Q: What does GGA-PBEsol give for a Ge_Al center in Al3Zr5N (space group P63/mcm, no. 193) (1 in 12)?
A: The density of states N(E) averaged over approximately EF ± 0.4 eV is 0.691 states/eV per atom.

Q: What does HSE give for a Ni_Ti center in C54 titanium disilicide (space group Fddd, no. 70) (1 in 12)?
A: The density of states N(E) averaged over approximately EF ± 0.4 eV is 0.271 states/eV per atom.

Q: What does GGA-PBEsol give for a Pt_Pd center in Cu13Pd2 (space group P-1, no. 2) (1 in 4)?
A: The density of states N(E) averaged over approximately EF ± 0.4 eV is 0.322 states/eV per atom.

Task: estimate the r2SCAN+SOC result for ZnIr2Sc3 (space group P4/mmm, no. 123).
Answer: density of states N(E) averaged over approximately EF ± 0.4 eV 0.392 states/eV per atom

Task: estimate the GGA-PBEsol result for an Al_Mg^× center (site 2 of 2) in AlPd12Mg3 (space group P4/mmm, no. 123) (32-atom cell).
Answer: density of states N(E) averaged over approximately EF ± 0.4 eV 0.815 states/eV per atom

Q: What does BEEF-vdW give for a Ga_Si center (9-fold site) in Rh6BaSi4 (space group P-6m2, no. 187) (1 in 12)?
A: The density of states N(E) averaged over approximately EF ± 0.4 eV is 0.404 states/eV per atom.

Q: What does HISS give for AlCu2Ta (space group P4mm, no. 99)?
A: The density of states N(E) averaged over approximately EF ± 0.4 eV is 0.284 states/eV per atom.

Q: What does GGA-PBEsol give for Ga3PtY3 (space group P-1, no. 2)?
A: The density of states N(E) averaged over approximately EF ± 0.4 eV is 0.726 states/eV per atom.

Q: What does GGA-PBEsol give for ordered Sc2Te0.25S0.75 (space group I4mm, no. 107)?
A: The density of states N(E) averaged over approximately EF ± 0.4 eV is 0.885 states/eV per atom.

Q: What does HSE give for a V_Ag^× center (site 2 of 3) in AlAg5 (space group P4/mmm, no. 123) (24-atom cell)?
A: The density of states N(E) averaged over approximately EF ± 0.4 eV is 0.261 states/eV per atom.

Q: What does r²SCAN give for ordered Sn3Te1.5Se0.5S2 (space group P1, no. 1)?
A: The density of states N(E) averaged over approximately EF ± 0.4 eV is 0.345 states/eV per atom.

Q: What does vdW-DF2 give for an O_i^× center in RhBa2 (space group P42/mnm, no. 136) (24-atom cell)?
A: The density of states N(E) averaged over approximately EF ± 0.4 eV is 0.683 states/eV per atom.

Task: estimate the GGA-PBEsol result for GaRuSr2 (space group R3m, no. 160).
Answer: density of states N(E) averaged over approximately EF ± 0.4 eV 0.693 states/eV per atom

Task: estimate the r2SCAN+rVV10 result for a neutral Ga-on-Mn antisite in TaMnGa2 (space group P4/mmm) (32-atom cell).
Answer: density of states N(E) averaged over approximately EF ± 0.4 eV 0.393 states/eV per atom, spin polarization around the Fermi energy -18.69 %, cell spin magnetic moment 22.64 μ_B and maximum atom-resolved spin moment 3.565 μ_B

Q: What does r²SCAN give for a Ga_Ti center in ordered Zr0.5Ti0.5Te2 (space group P2/m, no. 10) (1 in 4)?
A: The density of states N(E) averaged over approximately EF ± 0.4 eV is 0.349 states/eV per atom.

Task: estimate the GGA-PBEsol result for SnPt9Zr2 (space group P4/mmm, no. 123).
Answer: density of states N(E) averaged over approximately EF ± 0.4 eV 0.253 states/eV per atom

Task: estimate the rVV10 result for a N_S center (site 1 of 2) in ordered PtS0.5SeTe0.5 (space group Cm, no. 8) (1 in 6).
Answer: density of states N(E) averaged over approximately EF ± 0.4 eV 0.288 states/eV per atom

Task: estimate the r2SCAN+SOC result for a Cu_Al^× center (14-fold site) in Al3CuRh4 (space group Pmmm, no. 47) (32-atom cell).
Answer: density of states N(E) averaged over approximately EF ± 0.4 eV 0.453 states/eV per atom

Q: What does r²SCAN give for a Ta_Ni^× center in NiCo2Ta (space group P4/mmm, no. 123) (32-atom cell)?
A: The density of states N(E) averaged over approximately EF ± 0.4 eV is 0.481 states/eV per atom, the spin polarization around the Fermi energy is -31.89 %, the cell spin magnetic moment is 9.528 μ_B and the maximum atom-resolved spin moment is 0.765 μ_B.

Task: estimate the HISS result for a V_Cu^× center in CuRh3Ti2 (space group P-3m1, no. 164) (36-atom cell).
Answer: density of states N(E) averaged over approximately EF ± 0.4 eV 0.223 states/eV per atom

Q: What does GGA-PBEsol give for a Pb_In center in GaIn2BSb4 (space group Pmm2, no. 25) (1 in 8)?
A: The density of states N(E) averaged over approximately EF ± 0.4 eV is 0.181 states/eV per atom.

Q: What does HISS give for a Sc_Ga^× center (4-fold site) in Ga3Au4ScSr2 (space group P-4m2, no. 115) (30-atom cell)?
A: The density of states N(E) averaged over approximately EF ± 0.4 eV is 0.458 states/eV per atom.

Task: estimate the HSE06+D3(BJ) result for TiSn2TaSe8 (space group C2/m).
Answer: density of states N(E) averaged over approximately EF ± 0.4 eV 0.245 states/eV per atom

Task: estimate the OFR2 result for YHf5N6 (space group C2/m).
Answer: density of states N(E) averaged over approximately EF ± 0.4 eV 0.304 states/eV per atom